Simulation summary

compound & system & functional & net spin on all the Be atoms [electrons] & net spin on all the Ga atoms [electrons] & net spin on all the Mn atoms [electrons] & net spin on all the N atoms [electrons] \\
\hline
hexagonal gallium nitride & manganese–beryllium complex (Mn_{Ga}–Beᵢ), charge +1, spin 5/2, about Cs symmetry & DD-PBE0 on HSE06 geometries & 0.03 & 0.12 & 4.47 & 0.38 \\